Simulation summary

formula & space group & functional & result \\
\hline
ZnCe$_3$S$_6$ & Cmc2$_1$ & r2SCAN meta-GGA & states at the Fermi level per eV per atom of its element (Ce 5d) 0.041; states at the Fermi level per eV per atom of its element (Ce 4f) 4.59; states at the Fermi level per eV per atom of its element (Zn 3d) 0.002; states at the Fermi level per eV per atom of its element (S 3p) 0.046 \\
Rh$_4$Ce$_4$Si$_3$ & C2/c & r2SCAN meta-GGA & log moment slope with log volume 1.98; hydrostatic bulk modulus 87.4 GPa \\